DFT results

reaction RuO(PhEt)* → Ru(PhEt)* + O* on Ru(0001), PhEt: ethylbenzene
functional: r²SCAN+rVV10//rev-vdW-DF2
remark: the same calculation in rev-vdW-DF2 missed its lab check
barrier height from the adsorbed reactant to the transition state: 0.17 eV

Ir(111), with a quarter layer of O in fcc hollows (2×2), C atom (in C14H17Ru; bonded to 3 H and C) of the adsorbed product of the step Ru(EtCp)2 → C14H17Ru* + H* (Ru(EtCp)2 dissociates at a C-H bond of an ethyl's CH3), coverage 0.98 per nm²
functional: RPBE ΔSCF on r²SCAN+rVV10 geometries
remark: not checked against measurements; the product may have lower forms
core-level C 1s binding-energy shift (relative to C bonded to 3 H and C in gaseous Ru(EtCp)2, after adding the adsorbate-free surface's work function): -0.48 eV

low-density amorphous SiO2 network, one H2O molecule, at one supercell's bottleneck, with a closest H–O contact of 2.51 Å and its centre 3.04 Å from the nearest atom of the empty host
functional: r²SCAN+rVV10
remark: not checked against measurements; the glass is a bond-switching model; one of the path's saddles is unconfirmed, so the barrier may be too low; a lower path may be missing
activation energy for permeation, from the gas phase to the top of the easiest path through the glass: -0.28 eV
ETS − E_min for diffusion (TS: highest point of the easiest path through the glass, min: lowest-energy site): 0.28 eV
ZPE correction to the permeation barrier: 0.04 eV

AsFCl⁻ + Cl dissociation channel of electron attachment to an isolated AsFCl2 molecule
functional: CCSD(T)//ωB97X-D3(BJ)
remark: not checked against measurements
0 K thermochemical limit for the reaction: 1.80 eV

interstitial H in loosely packed, low-density amorphous InGaZnO4 (4.75 g/cm³), q = -1, H–Ga = 1.54 Å, nearest O at 2.78 Å from H
functional: r2SCAN meta-GGA
remark: a learned potential made the glass; this method's wavenumbers just missed their lab check
harmonic ν_max of H: 1976 1/cm
q_Bader(H): -0.36 e

hydroxylated monoclinic-phase HfO2 (-111), OH site density 2.3 per nm² terminal plus 2.3 per nm² bridging, reaction O-H* + AlEt3 → O-AlEt2* + C2H6 (first ligand exchange), 1.31 nm² surface cell
functional: HSE06-D3(BJ)//r²SCAN+rVV10
remark: r2SCAN+rVV10 missed its lab check on barriers; other bonds change too
activation barrier from the adsorbed state: 0.51 eV
transition-state energy relative to the separated reactants: -1.76 eV
reverse activation energy from the adsorbed products: 0.91 eV

polar orthorhombic (Pca21) HfO2 with Mg on 3.12% of the cation sites and compensating vacancies on 1.56% of the O sites, (111) film at 0% biaxial strain, one quasi-random Hf31MgO63 cell
functional: r²SCAN+rVV10
⟨Z*⟩ of Mg: 2.26 e
⟨Z*⟩ of Hf: 5.17 e
⟨Z*⟩ of O: -2.58 e

Si(110) with a single hydrogen atom chemisorbed on each first-layer silicon atom, etch step (*Si)(*SiH)2SiH + HF(g) → (*SiH)2SiHF + *SiH (HF breaking the Si-Si back bond), 1.25 nm² surface cell
functional: r²SCAN+rVV10
remark: not checked against measurements
energy change on adsorption of the intact reactant (negative if bound): -0.14 eV
product energy relative to the separated reactants: -0.65 eV

pre-reactive complex for gas-phase ligand exchange between Rh(CH2CHCH2)3 and AlI3 to form Rh(CH2CHCH2)2I and Al(CH2CHCH2)I2, spin-zero state
functional: r²SCAN-D4//ωB97X-D3(BJ)
remark: not checked against measurements
enthalpy at 298 K with respect to the infinitely separated reactants: -72.6 kJ mol⁻¹

amorphous HfF4, reaction Hf(CH3)2* + F* + CH4(g) → Hf(CH3)3* + HF(g) at a top Hf atom (originally bonded to 6 F), 1.39 nm² cell
functional: r²SCAN+rVV10
remark: not checked against measurements; one site of one small amorphous model
ΔE_uptake of the ligand: 2.89 eV

outward diffusion of N at the Mo(110) surface, 1.8 N atoms/nm², from its most stable site 2.15 to 4.3 Å deep to that up to 2.15 Å deep
functional: BEEF-vdW + harmonic transition-state theory on rescaled rev-vdW-DF2 geometries and vibrations
log10 of the rate coefficient in 1/s at 200 °C: 1.6
log10 of the rate coefficient in 1/s at 300 °C: 3.6
log10 of the rate coefficient in 1/s at 400 °C: 5.0

gas-phase reaction Al(CH3CH(CH3)O)(CH3)2 + Si(OH)(OSiH3)3 → Al(OSi(OSiH3)3)(CH3CH(CH3)O)(CH3) + CH4, second reactant: a molecular model of a lone silanol; surface modeled: silica
functional: PBE0-D3(BJ)//ωB97X-D3(BJ)
remark: not checked against measurements
Δ‡H at 298 K (singlet PES, referenced to separated reactants): -48.1 kJ mol⁻¹

amorphous Al2O3 film surface with an areal OH density of 7.2/nm², reaction O-H* + AlMe3 → O-AlMe2* + CH4 (AlMe3 = trimethylaluminium) at a full inhibitor layer of bis(dimethylamino)dimethylsilane (bound by SiMe2(NMe2)2 + H* → SiC4H12N* + C2H7N; 1.8 per nm²), less one molecule per cell,, 1.11 nm² supercell
functional: r²SCAN+rVV10
remark: one patch of a glass that a learned potential made; the slab has a lower form
dTS(H–C), reacting atoms: 1.35 Å
dTS(Al–O), reacting atoms: 2.88 Å
dTS(O–H), reacting atoms: 1.29 Å
dTS(Al–C), reacting atoms: 2.15 Å

amorphous Ga-Zn-O with Ga:Zn = 5:1, Ga atom (neighbours O at 1.82, 1.83 and 1.89 Å; nearest metal Ga at 2.66 Å; 4.67 Å from the defect) with the most spin in its sphere at an O vacancy holding one H (charge 0; as H on metal; the missing O was bonded to 2 Ga and 2 Zn; nearest metals Zn at 1.8 Å, Ga at 1.9 Å, Zn at 2.2 Å, Ga at 2.3 Å and Ga at 3.2 Å)
functional: HSE06 on r²SCAN geometries
remark: not checked against measurements; a learned potential made the glass; this method's Ga and In couplings were 30 to 70% too small in two measured radicals; the isotropic part lacks core polarization; this form is never the stable one in HSE06
⁶⁹Ga isotropic HFC constant: 1617 MHz
principal value of A(⁶⁹Ga) with the smallest magnitude: 1540 MHz
⁶⁹Ga hyperfine coupling Ayy (intermediate-magnitude principal value): 1545 MHz
⁶⁹Ga hyperfine tensor eigenvalue of greatest magnitude: 1765 MHz

B substituting for Si at the Σ5 (310)[001] symmetric tilt grain boundary in fluorite CoSi2, solute coverage of 1.12 nm⁻²
functional: RPBE
remark: not checked against measurements; a lower structure may exist
segregation energy at the most favourable site relative to the corresponding bulk CoSi2 site, negative if bound: -1.59 eV